DFT results

tetragonal ordered In0.5Ga0.5Bi (space group P-4m2, no. 115), (001) surface plane, 4.8 Å thick film | PBE+D3(BJ) | work function: 4.61 eV
CoAgCu (space group P3m1) | PET-OMat-S (machine-learned potential) (remark: not the ground state) | formation energy: 0.28 eV per atom
hexagonal ordered Hf0.5Zr0.5 (space group P-6m2, no. 187), (11-20) surface plane, 9.5 Å thick film | DFT (r2SCAN) (remark: doubtful) | density of states within about 0.2 eV of the Fermi level: 0.604 states/eV per atom
orthorhombic ordered Hf0.5Zr0.5Al3 (space group Cmcm, no. 63) | AM05 (remark: doubtful) | density of states within about 0.4 eV of the Fermi level: 0.258 states/eV per atom
LaLuS3 (space group P21/m), (100) surface, 20.6 Å film | DFT (PBE) | mean distance to the nearest neighbour: 2.708 Å | distance between the film's outermost nuclei: 20.20 Å | shortest distance between two atoms: 2.525 Å
tetragonal ordered Zr0.5Ti0.5N (space group P4/mmm, no. 123), neutral point defect V_N (next to 4 Ti and 2 Zr), 32-atom cell, μi = μi(pure element) | SevenNet-l3i5 (machine-learned potential) | formation energy: 2.61 eV
Co3PdSi4 (space group R3), neutral Pd-on-Si antisite (next to 6 Co, 1 Pd and 6 Si), 32-atom cell, from the pure elements | optB88-vdW (remark: doubtful: it includes the strain energy of another functional's geometry) | formation energy: 0.53 eV
Cd4HgSTe4 (space group Imm2) | DFT (LDA) | volume: 31.6 Å³ per atom
In3GaAlP2As3 (space group Cm) | PET-OMAD-S (machine-learned potential) | shear modulus (Hill average): 30.52 GPa | Young's modulus (Hill average): 78.70 GPa | highest zone-centre vibration of the computed cell: 380.0 cm⁻¹ | energy of mixing from In4AlP2As3 and Ga4AlP2As3 in the Cm structure: 5.694 meV/atom | Poisson's ratio (Hill average): 0.289 | Vickers hardness (empirical estimate): 4.609 GPa
4H-Cu, (10-10) surface plane, 6.7 Å thick film | DFT (PBE) | mean distance to the nearest neighbour: 2.527 Å | distance between the film's outermost nuclei: 5.606 Å | shortest distance between two atoms: 2.495 Å
rhombohedral ordered HgS0.2Se0.8 (space group R3m, no. 160) | Stillinger-Weber (force field) | lowest optical phonon at the zone centre (negative if imaginary): 26.48 cm⁻¹
NaCl-type ScBi | DFT (PBEsol) | volume: 26.1 Å³ per atom
rhombohedral ordered Hf0.5Zr0.5NI (space group R3m, no. 160), neutral point defect V_N (next to 1 Hf and 3 Zr), 24-atom supercell | DFT (PBEsol) (remark: doubtful: the moment doesn't fit the electron count, so bands are partly filled on this k-mesh) | net spin moment of the cell: 0.556 μB | largest spin moment on one atom: 0.118 μB
hexagonal ordered Mo0.5W0.5Se2 (space group P-6m2, no. 187), neutral point defect V_W, 24-atom supercell | HSE03 (remark: doubtful: the moment doesn't fit the electron count, so bands are partly filled on this k-mesh) | computed gap between filled and empty levels: 0.000 eV | net spin moment of the cell: 1.5 μB | largest spin moment on one atom: 0.161 μB
GeBi2S2Te2, P substituting for S (6-fold site) in a sheet, 1 in 8 | DFT (PBEsol) (remark: doubtful: the moment doesn't fit the electron count, so bands are partly filled on this k-mesh) | net spin moment of the cell: 0.771 μB | largest spin moment on one atom: 0.045 μB
Zn2SiO4-II, neutral point defect Li_i, 28-atom cell, μi = μi(pure element) | WC | formation energy: 0.61 eV
monoclinic ordered Mg0.25Cd0.25Zn0.125Hg0.375Te (space group Cm, no. 8) | DFT (PBE) | electron effective mass: 0.04 electron masses
monoclinic Ge2BiSb3Te8 (space group Pm, no. 6) | HSE06@PBE (remark: doubtful: the step to a band edge, which was taken from another method's bands, may not hold here) | computed band gap: 0.45 eV
FeB-type TiSi (space group Pnma) | vdW-DF-cx | density of states within about 0.2 eV of the Fermi level: 0.308 states/eV per atom
NaYF4 (sodium yttrium fluoride), (11-20) thin film, around 8 Å thick, {110} surface in the parent cubic setting, substitutional Sc on the outermost Y sites | DFT (LDA) | mean distance to the nearest neighbour: 2.075 Å | height between the outermost atoms: 5.845 Å | distance from a replaced site to the nearest atom of the rest of the film: 1.934 Å
211 MAX phase Nb2AlC, neutral point defect V_Nb, 32-atom supercell | vdW-DF-cx | density of states within about 0.4 eV of the Fermi level: 0.404 states/eV per atom
monoclinic Hf2ZrSSe5 (space group Cm, no. 8) | PET-OMAD-S+D3(BJ) (machine-learned potential) | bulk modulus: 44 GPa
bcc Mg | DFT (PBE) | density of states within about 0.4 eV of the Fermi level: 0.457 states/eV per atom | elastic constant C11: 32.20 GPa | elastic constant C12: 36.17 GPa | elastic constant C44: 35.20 GPa
Sr3BPO3 (space group P63/mmc), S substituting for P, 12.5% S | DFT (r2SCAN) | lattice constant a: 5.265 Å | lattice constant c: 12.73 Å | mean distance from the doped site to its 8 nearest neighbours: 3.323 Å | change in volume per atom: 0.004 %